First-principles data

crystal  space group  system  method  remark  result
TaW6  I4/mmm  -  DFT-PBE  doubtful  D(E) averaged from about 0.2 eV below to about 0.2 eV above EF 0.351 states/eV per atom
MgY2Ge2  P4/mbm  +3% biaxial strain in the (100) plane  DFT (LDA)  -  D(E) averaged from about 0.2 eV below to about 0.2 eV above EF 0.310 states/eV per atom; ΔE vs. the undeformed cell 18.41 meV/atom; mean in-plane stress (negative in compression) 4.379 GPa
Hf2ZrSe4Te2  P3m1  -1% biaxial strain in the (0001) plane  DFT-r2SCAN  -  D(E) averaged from about 0.2 eV below to about 0.2 eV above EF 0.176 states/eV per atom
Sn2PbSi  R3m  on the lattice of Sn2GeSi  DFT-PBEsol  -  D(E) averaged from about 0.2 eV below to about 0.2 eV above EF 0.091 states/eV per atom